Computed values

| formula | space group | theory | remark | energy of mixing from MgPtZn and InPtZn in the Imma structure [meV/atom] |
|---|---|---|---|---|
| MgIn3Pt4Zn4 | Pmm2, orthorhombic | DFT-PBEsol | doubtful: the cell and its end members may not have kept one structure | -22.59 |